DFT results

Calculations on a (111)-oriented CaTiO3/CaZrO3 perovskite superlattice (P21/c symmetry, alternating blocks of 1 and 1 cation planes, mechanically free) with r2SCAN+rVV10 (remark: not checked against measurements) yield a share of O in the valence band edge of 0.96, a share of Ti in the conduction band edge of 0.76, a share of Zr in the conduction band edge of 0.16 and a share of O in the conduction band edge of 0.05.